[r²SCAN+rVV10 with independent particles and HSE06's gap, at long wavelengths] ZnMg2BN3 (P6_3/mmc, #194): Δn(ω→0) in the IPA = 0.039, n(0) (IPA) = 2.08
[r²SCAN with independent particles and HSE06's gap, at long wavelengths] orthorhombic perovskite calcium hafnium sulfide: Δn(ω→0) in the IPA = 0.062, n(0) (IPA) = 2.69
[r²SCAN+rVV10 with independent particles and HSE06's gap, at long wavelengths] Ca2PI (R-3m, #166): Δn(ω→0) in the IPA = 0.006, n(0) (IPA) = 2.35
[r²SCAN+rVV10 with independent particles and HSE06's gap, at long wavelengths] NaZnP (P4/nmm): Δn(ω→0) in the IPA = 0.140, n(0) (IPA) = 2.80